According to r²SCAN+rVV10, C14H2F10N2O2 (P21/c) has a nearest neighbours (H–N) of 1.02 Å, a nearest neighbours (C–O) of 1.22 Å, a nearest neighbours (C–F) of 1.32 Å and a nearest neighbours (C–C) of 1.38 Å.
At the r2SCAN level, GaNbS2 (P-6m2) shows a nearest neighbours (Nb–S) of 2.46 Å and a nearest neighbours (Ga–S) of 2.62 Å.